## the reaction HCOOH* → COOH* + H* on Ru(0001) precovered with 2.5 acac per nm², 1.59 nm² cell, acac: acetylacetonate
RPBE//rev-vdW-DF2 results
remark: the saddle is mainly another motion than the bond's breaking; the reactant is unbound in this method, so this means little; the top lies below the separated reactants or products
forward barrier E_a,fwd, referenced to the adsorbed reactant: -0.04 eV

## clean monoclinic ZrO₂(001), ordered monolayer of the amine C6H7N (R-NH2 → RNH2*, R = phenyl), areal density 3.73 nm⁻², 1-molecule supercell
BEEF-vdW on rev-vdW-DF2 geometries results
remark: not checked against measurements; the surface may rebuild to a lower form
energy change per molecule on reaction of the gas with the uncoated surface (negative if energy is released): -1.15 eV

## bare NiSi(010), in the setting Pnma, whose b is the shortest axis, C atom (bonded to 3 H and N; one of 6 alike) of intact adsorbed HfCp(NMe2)3, coverage 0.44 per nm²
PBEsol ΔSCF on r²SCAN+rVV10 geometries results
remark: not checked against measurements; the thin slab distorts; the surface is metastable, as it has a lower form
work-function-corrected C 1s BE shift (adsorbate-free surface Φ added) relative to C coordinated to 3 H and one N in tris(dimethylamino)cyclopentadienylhafnium vapor: -0.27 eV

## tetragonal (P42/nmc) Hf₀.₅Zr₀.₅O₂:Ba with Ba at a cation-site fraction of 6.25% and compensating V_O at an O-site fraction of 3.12%, 0% biaxial strain relative to the polar phase's (001) plane, lowest-energy orientation for this phase, one Hf₁₅Zr₁₅Ba₂O₆₂ SQS cell
DFT (PBEsol) results
remark: not checked against measurements; the tetragonal cell is distorted, and is tetragonal only on average
calculated E_gap (counting any defect levels): 3.90 eV

## OH* on Ir(111) at an acac precoverage of 3.1 nm⁻², 1.61 nm² cell, acac: acetylacetonate
optB88-vdW//rev-vdW-DF2 results
remark: the same calculation in rev-vdW-DF2 missed its lab check on clean surfaces; the layer rearranges into a lower form than its reference; an adsorbed state may be short-lived; the layer has a lower arrangement that the search missed; the search may have missed a lower arrangement of the layer; the clean surface's cell may differ in width
weakening of adsorption relative to the clean surface (positive if weaker): -0.02 eV

## gas-phase dissociation SnCl₃(hfac) → SnCl₃ + hfac, hfac: hexafluoroacetylacetonato
ωB97M-V//ωB97X-D3(BJ) results
remark: not checked against measurements
BDE at 0 K: 3.03 eV

## In-Ga-Zn oxide (amorphous, 1:4:1 metal atomic ratio), O atom (bonded to 3 Ga; 2.77 Å from the defect) at an O vacancy holding one H (charge -1; as H on metal; the missing O was bonded to 1 In, 1 Ga and 1 Zn; nearest metals Ga at 1.7 Å, In at 2.0 Å, Zn at 2.2 Å, Ga at 3.2 Å and Ga at 3.7 Å)
r2SCAN meta-GGA results
remark: not checked against measurements; a learned potential made the glass; metals trap two of the electrons, and in HSE06 such forms are almost never as stable as charge +1; without the cell's charged background, about 0.2 eV higher per unit of positive charge; with the core hole its sign may differ
initial-state chemical shift of the O 1s binding energy from its mean in the defect-free film: 0.43 eV
initial-state ΔBE(O 1s) vs. the same atom without the defect: 0.11 eV

## amorphous In-Ga oxide (In:Ga = 1:1), In atom (neighbours O at 2.13, 2.15, 2.18 and 2.31 Å; H at 1.78 Å; nearest metal Ga at 3.18 Å; 1.78 Å from the defect) at an O vacancy holding one H (charge -1; as H on metal; the missing O was bonded to 2 In and 2 Ga; nearest metals Ga at 2.3 Å, In at 2.3 Å, Ga at 2.5 Å, In at 2.7 Å and Ga at 2.8 Å)
r2SCAN meta-GGA results
remark: not checked against measurements; a learned potential made the glass; it may ionize in a larger cell; metals trap two of the electrons, and in HSE06 such forms are almost never as stable as charge +1; without the cell's charged background, about 0.2 eV higher per unit of positive charge; with the core hole its sign may differ
initial-state chemical shift of the In 1s binding energy from its mean in the defect-free film: 0.12 eV
initial-state ΔBE(In 1s) vs. the same atom without the defect: -0.24 eV